DFT results

With r2SCAN+D3(BJ), we obtain for a freestanding sheet of Ti$_{2}$Te$_{2}$P (two layers, parallel, Te over Te) a workfunction of 5.0 eV.
With rev-vdW-DF2, we obtain for a sheet of TiSSe (two layers, parallel, S over Se) a D(E) averaged from about 0.2 eV below to about 0.2 eV above E$_{F}$ of 0.225 states/eV per atom and a bilayer binding energy of 0.256 J/m^2.
With vdW-DF-C09, we obtain for W$_{2}$Ta in Fmmm a cell volume per atom of 16 Å^3/atom.
With vdW-DF2, we obtain for Ni$_{2}$Pd$_{2}$Pt$_{2}$CoMn in Pmmm (2 + 2 superlattice) (remark: doubtful: it includes the strain energy of another functional's geometry) a formation enthalpy of 0.0 eV atom⁻¹.
Calculations on RbCsSe in P4/mmm (2 + 2 superlattice) with PET-OMat-S (machine-learned potential) yield a shear modulus (VRH average) of 5.92 GPa, an E$_{VRH}$ of 15.39 GPa, a Poisson's ratio (Voigt–Reuss–Hill average) of 0.300, a longitudinal sound velocity v$_{l}$ (polycrystalline) of 2.459 km/s, a transverse acoustic velocity v$_{T}$ in polycrystalline form of 1.314 km/s and a Θ$_{D}$ (elastic) of 120.2 K.
With PET-MAD-S 1.6+D3(BJ) (machine-learned potential), we obtain for a freestanding sheet of WS$_{2}$ (tungsten disulphide) (two layers, parallel, S over W) a bilayer binding energy of 0.479 J/m^2.
Calculations on a freestanding sheet of PtSe$_{2}$ (platinum diselenide) with DFT-LDA yield a formation enthalpy of -0.3 eV atom⁻¹.
Calculations on ordered WHf$_{0.5}$Ti$_{0.5}$O$_{4}$ in Pmma (2 + 2 superlattice) with PET-OMAD-S (machine-learned potential) yield a shear modulus (VRH average) of 73.81 GPa, an E$_{VRH}$ of 200.3 GPa, a Poisson's ratio (Voigt–Reuss–Hill average) of 0.357, a longitudinal sound velocity v$_{l}$ (polycrystalline) of 6.127 km/s, a transverse acoustic velocity v$_{T}$ in polycrystalline form of 2.890 km/s and a Θ$_{D}$ (elastic) of 431.4 K.